Crystal, Symmetry, System, Method, Cell volume per atom [A^3/atom]
CuRuAl2, P4/mmm, 2 + 2 superlattice, PBEsol, 13.2
CuPtAl3, P2/m, 1 + 1 superlattice, PBEsol, 15.3
Nb2GaC, R3m, -, PBEsol, 14.1
Hf3Sn, #223, -, r2SCAN+D3(BJ)-ATM, 21.4
AsCrMnP, #6, 1 + 1 superlattice, PBEsol, 12.8
Cu5Ni5Ti2, #47, 1 + 1 superlattice, r2SCAN+rVV10, 11.5
BaEuCu2Se2F2, P4mm, 1 + 1 superlattice, PBEsol, 18.2
Cu4Ge2SSe4Te, #8, 1 + 1 superlattice, r2SCAN, 21.8
BiHf3InMnZr3, #143, 2 + 2 superlattice, PBEsol, 20.9
AgAuMg4NiRh, #160, 1 + 1 superlattice, PET-OMat-S (machine-learned potential), 16.4
Ru6Co4CuNi, P3m1, 2 + 2 superlattice, PBEsol, 12.2
Sc3C, R-3m, -, PET-OMat-S (machine-learned potential), 19.8